Simulation summary

Calculations on rhombohedral Cu3ScSe3 in R-3, rhombohedral with r2SCAN meta-GGA yield an electronic permittivity by r2SCAN of 11.93.

With r2SCAN meta-GGA, we obtain for tetragonal CsAlCl4 in I-4, tetragonal an electronic permittivity by r2SCAN of 2.58.

Calculations on trigonal Pt2HfO6 in P-31m, trigonal with r2SCAN meta-GGA yield an electronic permittivity by r2SCAN of 7.00.

Calculations on tetragonal TlCuS in P4/nmm, tetragonal with r2SCAN meta-GGA yield an electronic permittivity by r2SCAN of 13.28.

Calculations on CuZnGaS3 in C2221 with r2SCAN meta-GGA yield an electronic permittivity by r2SCAN of 6.64.

Calculations on inverse perovskite LiBaF3 with r2SCAN meta-GGA yield an electronic permittivity by r2SCAN of 2.50.

With r2SCAN meta-GGA, we obtain for monoclinic Hg2SO4 in P2/c, monoclinic an electronic permittivity by r2SCAN of 3.79.

Calculations on hexagonal K2SO4 in P63mc, hexagonal with r2SCAN meta-GGA yield an electronic permittivity by r2SCAN of 2.11.

With r2SCAN meta-GGA, we obtain for triclinic Lu3YAc4O12 in P-1, triclinic an electronic permittivity by r2SCAN of 4.21.

Calculations on SrHgO2 in R-3m with r2SCAN meta-GGA yield an electronic permittivity by r2SCAN of 3.55.

With r2SCAN meta-GGA, we obtain for tetragonal SrCuTeF in P4/nmm, tetragonal an electronic permittivity by r2SCAN of 6.04.

With r2SCAN meta-GGA, we obtain for cubic BaSiF6 in F-43m, cubic an electronic permittivity by r2SCAN of 1.91.

With r2SCAN meta-GGA, we obtain for NaScSe2 in P21/m an electronic permittivity by r2SCAN of 6.41.

Calculations on InPaF6 in Cmme with r2SCAN meta-GGA yield an electronic permittivity by r2SCAN of 3.16.

With r2SCAN meta-GGA, we obtain for BaAl2Se4 in I422 an electronic permittivity by r2SCAN of 4.82.

With r2SCAN meta-GGA, we obtain for NaBeP in P63/mmc an electronic permittivity by r2SCAN of 6.55.

Calculations on BaAgAs in P63/mmc with r2SCAN meta-GGA yield an electronic permittivity by r2SCAN of 12.33.

Calculations on orthorhombic NaBaAs in Pnma, orthorhombic with r2SCAN meta-GGA yield an electronic permittivity by r2SCAN of 7.84.

Calculations on BaMg4GeSb2 in P4/mmm with r2SCAN meta-GGA yield an electronic permittivity by r2SCAN of 11.19.

With r2SCAN meta-GGA, we obtain for Sr2CdWO6 in C2/m an electronic permittivity by r2SCAN of 4.33.

With r2SCAN meta-GGA, we obtain for monoclinic CsReO2F4 in Cm, monoclinic an electronic permittivity by r2SCAN of 2.44.

With r2SCAN meta-GGA, we obtain for hexagonal KZnP in P63/mmc, hexagonal an electronic permittivity by r2SCAN of 6.85.

With r2SCAN meta-GGA, we obtain for orthorhombic Rb2AuAlC6 in Pmm2, orthorhombic an electronic permittivity by r2SCAN of 3.27.

Calculations on tetragonal Rb8(O2)Br6 in I4/mmm, tetragonal with r2SCAN meta-GGA yield an electronic permittivity by r2SCAN of 2.31.

Calculations on monoclinic Ra3As2S8 in C2/c, monoclinic with r2SCAN meta-GGA yield an electronic permittivity by r2SCAN of 4.86.

Calculations on NaBiS2 in C2 with r2SCAN meta-GGA yield an electronic permittivity by r2SCAN of 11.14.

Calculations on hexagonal CsTlO2 in P63/mmc, hexagonal with r2SCAN meta-GGA yield an electronic permittivity by r2SCAN of 5.12.

Calculations on danburite (CaSi2B2O8) with r2SCAN meta-GGA yield an electronic permittivity by r2SCAN of 2.70.

Calculations on rhombohedral Ba2CuO2Cl in R3m, rhombohedral with r2SCAN meta-GGA yield an electronic permittivity by r2SCAN of 3.57.

With r2SCAN meta-GGA, we obtain for Li2SiO3 in Cmc21 an electronic permittivity by r2SCAN of 2.55.

Calculations on rhombohedral LiBaCl3 in R-3c, rhombohedral with r2SCAN meta-GGA yield an electronic permittivity by r2SCAN of 3.14.

With r2SCAN meta-GGA, we obtain for cubic Cs2AgAu in Fm-3m, cubic an electronic permittivity by r2SCAN of 7.31.